| formula | space group | case | method | defect formation energy [eV] |
|---|---|---|---|---|
| Pt4GeSi3 | Pm, monoclinic | neutral Pt vacancy (site 3 of 4), 32-site supercell, all Δμ = 0 relative to the elemental phases | DFT (PBEsol) | 1.65 |
| Mo4Se5S3 | Cm, monoclinic | neutral Se vacancy (site 2 of 5), 24-site supercell, all Δμ = 0 relative to the elemental phases | PBE+D3(BJ) | 2.89 |